Simulation summary

Q: What does r²SCAN with HSE06 band edges give for interstitial Ru in Ta3N5 (Cmcm) (in the growth that favours it most, with chemical potentials relative to the elements of 0 eV for Ru) (remark: a lower state may be missing; not checked against measurements)?
A: The formation energy (charge +4, Fermi level at VBM) is -2.56 eV, the formation energy (charge +3, Fermi level at VBM) is -1.87 eV, the formation energy (charge +2, Fermi level at VBM) is -1.26 eV, the formation energy (charge +1, Fermi level at VBM) is 0.01 eV, the formation energy (charge 0, Fermi level at VBM) is 1.86 eV and the formation energy (charge -1, Fermi level at VBM) is 4.34 eV.

Task: estimate the RPBE result for Si substituting for Ti at the coincidence interface of C54 TiSi2(001) with Ta-terminated WC-type TaN(0001) (area per antisite 1.38 nm², commensurate at 7:19 surface cells, twist angle of 4.2°, in-plane strains of -1.2% and -1.8% in TaN, lattice axes labelled a < b < c) (remark: not checked against measurements; an idealized interface, with no sites tried inside the TaN).
Answer: energy change on moving the solute from a substitutional site in bulk TiSi2 to the most stable segregation site -3.13 eV

Q: What does RPBE//rev-vdW-DF2 give for HN(CH3)2* → N(CH3)2* + H* on the Al-terminated RuAl(100) surface?
A: The forward activation barrier from the adsorbed reactant is 1.08 eV and the apparent activation barrier, referenced to the gas-phase reactant is 0.61 eV.

Q: What does r²SCAN+rVV10 give for a single Ru adatom at a square-microfaceted A step of Ru(0001) whose edge has Sn in every third site (remark: this method missed its lab check on barriers; the adatom is metastable, as it's lower once it enters or rearranges the surface; the saddle is unconfirmed; functionals disagree on its spin; the slab's magnetism may be an artefact; the added element's arrangement is assumed)?
A: The Ea for hopping along the step foot is 1.278 eV.

Q: What does HSE06 on r²SCAN+rVV10 geometries give for rutile TiO2 with 2 Ga for Ti and 1 O vacancy in 8 formula units (lowest arrangement found, (110) film clamped to the lattice of SnO2, space group P1) (remark: not checked against measurements; for one orientation of the dopants)?
A: The calculated electronic band gap is 3.93 eV.

Task: estimate the DD-r²SCAN result for Ti_i in monoclinic hafnium dioxide (P21/c) (total magnetic moment 1 μB for q = -1 and 0 μB for q = -2) (remark: such values missed their lab check).
Answer: lattice relaxation energy in charge state -1, starting from the relaxed structure of charge state -2 0.74 eV, SHR in charge state -1, from the geometry of charge state -2 22, effective vibrational energy ħΩ of the charge -1 state along the -1/-2 configuration coordinate 24 meV, lattice relaxation energy in charge state -2, starting from the relaxed structure of charge state -1 0.69 eV, SHR in charge state -2, from the geometry of charge state -1 21 and effective vibrational energy ħΩ of the charge -2 state along the -1/-2 configuration coordinate 23 meV

Q: What does r²SCAN+rVV10 give for a surface Si atom (bonded to 3 N, and to O of the adsorbate; 2.3 Å below the adsorbate-free surface's top heavy atom) beside reacted RuCpEt(CO)2 (inserted into a surface Si-N bond) on amorphous Si3N4 with 4.3 NH2 and 4.3 NH per nm² (coverage 0.86 per nm²) (remark: one small patch, and a learned potential made the glass; the surface is metastable, as it has a lower form; other products may be lower)?
A: The shortest Si–N bond length is 1.68 Å, the longest Si-N bond distance is 1.71 Å and the substrate–adsorbate bond distance d(Si–O) is 1.69 Å.

Q: What does r²SCAN ΔSCF on r²SCAN+rVV10 geometries give for an S atom (in C2H5S; bonded to C, and to 3 Y of the surface) of the adsorbed product of the step OH* + EtSH → SEt* + H2O on hydroxylated bixbyite Y2O3(111) surface with 3.1 bridging OH groups per nm² (0.52 nm⁻² coverage) (remark: its lab check passed, but had no case like this; the product may have lower forms)?
A: The S 2p3/2 binding energy (referenced to the vacuum level of the adsorbate-free surface, calibrated to one measured line) is 165.69 eV.